formula, space group, functional, density of states within about 0.4 eV of the Fermi energy [states/eV per atom]
Mo₅WC₆, "Amm2, no. 38", GGA-PBEsol, 0.213